Calculated properties

| compound | method | remark | result |
|---|---|---|---|
| CoAl(110) grown on AlGa$_3$N$_4$(010) [wurtzite (11-20)] | r²SCAN+rVV10 | this method failed a lab check: work of separation | work per unit area to separate the interface into two free surfaces 2.05 J/m² |
| LaCu$_2$(10$\bar{1}$1) grown on Ru(10$\bar{1}$0) | r²SCAN+rVV10 | - | work per unit area to separate the interface into two free surfaces 3.68 J/m²; d$_{min}$ (film–substrate) 2.45 Å; ΔΦ (LaCu$_2$ relative to Ru) -1.63 eV |
| TiC(100) grown on AlNbO$_4$(001) | r²SCAN+rVV10 | this method failed a lab check: work of separation | work per unit area to separate the interface into two free surfaces 1.13 J/m² |
| 1T'-MoTe$_2$(001) grown on Cr$_2$AlC(0001) | r²SCAN+rVV10 | - | work per unit area to separate the interface into two free surfaces 2.00 J/m²; d$_{min}$ (film–substrate) 2.45 Å; ΔΦ (MoTe$_2$ relative to Cr$_2$AlC) 0.11 eV |
| Fe(110) grown on Sc$_2$O$_3$(110) | r²SCAN+rVV10 | this method failed a lab check: work of separation | work per unit area to separate the interface into two free surfaces 1.53 J/m² |
| Im-3m Cs(111) on Fd-3m ScNi2(111) | r²SCAN+rVV10 | - | work per unit area to separate the interface into two free surfaces 1.32 J/m²; d$_{min}$ (film–substrate) 3.52 Å; ΔΦ (Cs relative to ScNi$_2$) -2.75 eV |
| CuBS$_2$(103) grown on SnO$_2$(101) | r²SCAN+rVV10 | - | work per unit area to separate the interface into two free surfaces 0.79 J/m²; d$_{min}$ (film–substrate) 1.91 Å; potential step due to the interface dipole -0.78 eV |
| Y(0001) on ScB2(10−11) (aluminium diboride structure) | r²SCAN+rVV10 | - | reversible work per unit area to separate the interface into two free surfaces 2.86 J/m²; W$_{ad}$ (capped at 2γ_metal) 2.42 J/m²; wetting angle 0 deg; interfacial distance 2.11 Å |
| Co$_2$MnSi(211) grown on TiSi$_2$(001) (Fddd) | r²SCAN+rVV10 | - | work per unit area to separate the interface into two free surfaces 4.39 J/m²; d$_{min}$ (film–substrate) 2.24 Å; ΔΦ (Co$_2$MnSi relative to TiSi$_2$) 0.67 eV |
| CrCuP$_2$Se$_6$ bilayer | r²SCAN+rVV10 | this method failed a lab check: work of separation | energy per unit area required to separate the layers 0.27 J/m² |
| Fm-3m Ca(100) on Fm-3m VN(100) | r²SCAN+rVV10 | - | work per unit area to separate the interface into two free surfaces 1.46 J/m²; d$_{min}$ (film–substrate) 2.37 Å; ΔΦ (Ca relative to VN) -0.93 eV |
| Y$_2$C(10$\bar{1}$4) grown on monoclinic HfZrO$_4$(001) [ferroelectric hafnia (100)] | r²SCAN+rVV10 | this method failed a lab check: work of separation | work per unit area to separate the interface into two free surfaces 2.31 J/m² |
| CaMg$_2$As$_2$(0001) grown on Cu$_2$SiS$_3$(010) | r²SCAN+rVV10 | - | work per unit area to separate the interface into two free surfaces 0.82 J/m²; d$_{min}$ (film–substrate) 2.40 Å; potential step due to the interface dipole -1.76 eV |
| Sr-terminated cubic perovskite-type SrVO$_3$(001)–Ag(001) interface | r²SCAN+rVV10 | - | reversible work per unit area to separate the interface into two free surfaces 0.88 J/m²; W$_{ad}$ (capped at 2γ_metal) 0.88 J/m²; wetting angle 109 deg |
| CaNb$_2$O$_4$(010) grown on MnF$_2$(101) | r²SCAN+rVV10 | - | work per unit area to separate the interface into two free surfaces 0.76 J/m²; d$_{min}$ (film–substrate) 2.36 Å; potential step due to the interface dipole -0.46 eV |
| F-43m InSb(110) on P42/mnm MgF2(110) | r²SCAN+rVV10 | - | work per unit area to separate the interface into two free surfaces 0.57 J/m²; d$_{min}$ (film–substrate) 2.40 Å; potential step due to the interface dipole -0.40 eV |
| ZrRh$_3$(111) grown on TaSi$_2$(0001) | r²SCAN+rVV10 | - | work per unit area to separate the interface into two free surfaces 5.22 J/m²; d$_{min}$ (film–substrate) 2.40 Å; ΔΦ (ZrRh$_3$ relative to TaSi$_2$) 0.23 eV |
| aluminium diboride-type ScB$_2$(10$\bar{1}$1)–Cr(110) interface | r²SCAN+rVV10 | - | reversible work per unit area to separate the interface into two free surfaces 3.88 J/m²; W$_{ad}$ (capped at 2γ_metal) 3.88 J/m²; wetting angle 76 deg; interfacial distance 1.84 Å |
| Ti$_5$Si$_4$(100) grown on hexagonal La(0001) | r²SCAN+rVV10 | - | work per unit area to separate the interface into two free surfaces 2.83 J/m²; d$_{min}$ (film–substrate) 2.88 Å; ΔΦ (Ti$_5$Si$_4$ relative to La) 0.54 eV |
| NbIr$_3$(110) grown on HfC(100) | r²SCAN+rVV10 | - | work per unit area to separate the interface into two free surfaces 3.60 J/m²; d$_{min}$ (film–substrate) 2.10 Å; ΔΦ (NbIr$_3$ relative to HfC) 0.48 eV |
| Pm-3m VIr3(100) on Cmcm Sr2Ta2O7(010) | r²SCAN+rVV10 | this method failed a lab check: work of separation | work per unit area to separate the interface into two free surfaces 1.59 J/m² |
| Bi$_2$Te$_2$Se(0001) grown on La$_3$TaO$_7$(110) | r²SCAN+rVV10 | - | work per unit area to separate the interface into two free surfaces 0.33 J/m²; d$_{min}$ (film–substrate) 2.31 Å; potential step due to the interface dipole 0.81 eV |
| PbBrF(001) grown on As$_2$Te$_3$(100) | r²SCAN+rVV10 | - | work per unit area to separate the interface into two free surfaces 0.20 J/m²; d$_{min}$ (film–substrate) 3.64 Å; potential step due to the interface dipole 0.04 eV |
| SrO(100) grown on cubic HfO$_2$(111) | r²SCAN+rVV10 | - | work per unit area to separate the interface into two free surfaces 0.45 J/m²; d$_{min}$ (film–substrate) 2.79 Å; potential step due to the interface dipole -0.36 eV |